Compound, Symmetry, Functional, Remark, ΔH_mix relative to PbTi2SnO6 (Amm2) and PbAl2SnO6 (Amm2) [meV atom⁻¹]
PbTiAlSnO6, "Pm, No. 6", r2SCAN, doubtful: the cell and its end members may not have kept one structure, 73.65